Compound & Space group & Theory & Electronic density of states near the Fermi level (within about 0.2 eV) [states/eV per atom] & Mean magnitude of the group velocity on the Fermi surface [10⁵ m/s] & Hill shear modulus [GPa] & Young's modulus (Voigt–Reuss–Hill average) [GPa] & C11 [GPa] & C12 [GPa] \\
\hline
ScPd₂Cu & I4/mmm, no. 139 & DFT (PBEsol) & 0.318 & 6.344 & 58.36 & 155.4 & 207.3 & 118.9 \\